At the RPBE//r2SCAN+rVV10 level, the reaction Si2H6(g) → Si2H5* + H* (dissociative adsorption) at the two atoms of one dimer (bare Si and bare Si) on clean silicon (001) 2×1 surface under an equibiaxial in-plane strain of +1.5% (lateral cell area of 2.44 nm²) (remark: r2SCAN+rVV10 missed its lab check on barriers) shows an activation energy from the adsorbed state of 0.16 eV, a ΔETS with reactants at infinite separation as reference of 0.28 eV, a ΔE‡_rev of 1.91 eV and an overall barrier height, largest energy difference between any state and a later, higher one of 0.28 eV.
At the ωB97M-V//r2SCAN+rVV10 with a CCSD(T) cluster correction level, the etch step (*O)3Si(OH) + COF2(g) → (*O)3SiF + COF(OH)(g) (COF2 replacing OH) on OH-covered SiO2 (101) surface (α-cristobalite model) with 4.9 (Si-O)3Si-OH groups per nm² (A = 1.63 nm² per surface cell) (remark: r2SCAN+rVV10 missed its lab check on barriers) shows an activation energy from the adsorbed state of 1.42 eV, a saddle-point energy relative to the separated reactants of 1.00 eV and a reverse barrier from the adsorbed products of 2.41 eV.
At the rev-vdW-DF2//r2SCAN+rVV10 level, the reaction WF6 → WF5* + F* (with further changes of bonds) on amorphous RuO2 film on Ru(0001) bearing 3.8 OH/nm² (model of the native oxide on Ru) (slab cell with a surface area of 1.57 nm²) (remark: r2SCAN+rVV10 missed its lab check on barriers; includes a rearrangement of the surface; its electronic state is in doubt; one patch of a glass that a learned potential made) shows an activation barrier from the adsorbed state of 0.50 eV.
At the RPBE//r2SCAN+rVV10 level, the reaction SiCl2(g) + H* → SiHCl2* (insertion in a surface bond) at a surface Ge atom next to Ge on hydrogen-terminated Si(001)-2×1 surface (lateral cell area of 2.36 nm²) (remark: not checked against measurements) shows an activation energy from the adsorbed state of 0.54 eV, a ΔETS with reactants at infinite separation as reference of 0.75 eV, a ΔE‡_rev of 1.97 eV and an overall barrier height, largest energy difference between any state and a later, higher one of 0.75 eV.
According to rev-vdW-DF2//r2SCAN+rVV10, the reaction SbH3(g) → SbH2* + H* (dissociative adsorption) at neighbouring atoms of two dimers in one row (bare Ge and bare Ge) on clean germanium (001) surface with a 2×1 reconstruction (lateral cell area of 2.56 nm²) (remark: r2SCAN+rVV10 missed its lab check on barriers; a barrierless path may exist) has an activation energy from the adsorbed state of 0.35 eV, a ΔETS with reactants at infinite separation as reference of -0.29 eV and a ΔE‡_rev of 1.11 eV.
At the r2SCAN+rVV10 level, the reaction [C5H8O2]H* + RuO4 → [C5H8O2]ORuO2(OH)* at a full inhibitor layer of pivalic acid (bound by tBuCOOH → C5H9O2* + ½ H2; 3.9 per nm²) on pristine TiN(100) (slab cell with a surface area of 1.78 nm²) (remark: not checked against measurements; an unconfirmed saddle; its electronic state is in doubt; the adsorbed precursor is ionized, so this holds only at about one per cell; the reference layer relaxed to a lower form) shows an activation barrier from the adsorbed state of 1.52 eV.
At the ωB97M-V//r2SCAN+rVV10 level, the etch step (*F)2(*O)3AlF → the surface without it + AlF3(g) (AlF3 leaving; once the site has reacted with 3 HF) on bare α-Al2O3(0001) (1.37 nm² cell) (remark: not checked against measurements; it's only for a move to another site; the saddle may be that of another motion) shows a ΔE‡ of 3.84 eV.
At the r2SCAN+rVV10 level, the reaction Cl* + H* → HCl (ligand's removal by adsorbed hydrogen; following HCl → Cl* + H*) on uncovered Mo(110) surface (lateral cell area of 1.12 nm²) (remark: not checked against measurements; no saddle was found) shows a forward reaction barrier, Ea,fwd of 3.11 eV.
At the r2SCAN+rVV10 level, the reaction H* + H* → H2(g) (recombinative desorption) at neighbouring atoms of two dimers in one row (Si-H and Si-H) on otherwise clean Si(001)-2×1, with one C atom as the first atom's partner in its dimer (2.36 nm² cell) (remark: this method missed its lab check on barriers) shows a forward reaction barrier, Ea,fwd of 2.17 eV and a reverse barrier from the adsorbed products of 0.43 eV.
According to r2SCAN+rVV10, the reaction Hf(NMe2)4 → HfC8H24N4* (in which the surface's N-Si bond parts; Hf(NMe2)4 = tetrakis(dimethylamido)hafnium) on amorphous Si3N4 surface with 4.3 NH2 nm⁻² and 4.3 NH nm⁻² (slab cell with a surface area of 1.16 nm²) (remark: this method missed its lab check on barriers; its edge-sharing tetrahedra may be unusually reactive; one patch of a glass that a learned potential made; the adsorbed molecule has a nearly broken bond; the slab has a lower form) has an activation barrier from the adsorbed state of 1.32 eV.
According to rev-vdW-DF2//r2SCAN+rVV10, the ligand transfer F* + Al(CH3)3 → CH3* + AlF(CH3)2, which hands CH3 to a top Hf atom (originally bonded to 5 F and 3 O) on F-terminated m-HfO2(-111) (18.3 F nm⁻²) (A = 1.31 nm² per surface cell) (remark: r2SCAN+rVV10 missed its lab check on barriers; a higher saddle may lie on the way; the starting site has a lower form; the surface is metastable, as it has a lower form) has an activation energy from the adsorbed state of 0.35 eV, a saddle-point energy relative to the separated reactants of -0.26 eV, a reverse barrier from the adsorbed products of 0.93 eV and an overall activation energy with desorption included, taken as the largest climb from any state to a later one of 1.41 eV.